{"compound": "Al3Sc", "space_group": "Pm-3m", "system": "randomly placed Ge atoms on Al sites, 12.0 per 100 lattice sites, or 16% of the Al sites", "method": "r²SCAN on PBEsol geometries", "approximate relative contribution of scandium to the PDOS at EF [%]": 57, "approximate relative contribution of aluminum to the PDOS at EF [%]": 29, "approximate relative contribution of germanium to the PDOS at EF [%]": 14}